Simulation summary

* NaO₃Br in P2₁3: GGA-PBEsol static dielectric constant 6.4 [measured: static permittivity 5.7 (298 K, constant stress, at 1 kHz)]
* rosiaite-type strontium metaantimonate, -3.6% equibiaxial strain in (0001): GGA-PBE static dielectric constant 9.0
* ordered Cd₀.₅Zn₀.₅In₂O₄ in F4̄3m: GGA-PBEsol (remark: doubtful) static dielectric constant 11.4
* rock-salt BaTe in Fm-3m, +3.6% uniaxial strain along [001], other dimensions held: GGA-PBEsol static dielectric constant 14.1
* TiO2 in P3221, +1.2% biaxial strain in the (11-20) plane: GGA-PBEsol static dielectric constant 8.3 [measured: unstrained TiO2 (rutile, P42/mnm): static permittivity 173 (single crystal, along the principal crystal axis)]
* Li₂SrSnS₄ in I4̄2m, at p = 1 GPa: GGA-PBEsol static dielectric constant 10.4
* ferroelectric LiNbO3 in R3c, -1% uniaxial strain along [1-100]: r²SCAN static dielectric constant 33.7 [measured: unstrained LiNbO3 (R3c): static permittivity 28 (single crystal, along polar axis)]
* SrSnO3 in I4/mcm, on the lattice of SrTiO3: GGA-PBEsol static dielectric constant 15.1 [measured: unstrained SrSnO3 (perovskite, Pnma): static permittivity 18 (ceramic, 293 K, at 1 MHz)]
* ZrHf₂N₄ in R3m: GGA-PBEsol (remark: doubtful) static dielectric constant 72.5
* lanthanum copper oxysulfide (LaCuOS) in P4/nmm: GGA-PBE static dielectric constant 24.7
* ordered Mg₀.₂Cd₀.₄Zn₀.₄S in R3m: GGA-PBE static dielectric constant 9.3
* lithium iodide (LiI) in Fm3̄m, at p = 2 GPa: GGA-PBE (remark: doubtful) static dielectric constant 12.8 [measured: LiI (Fm-3m) at ambient pressure: static permittivity 16.85]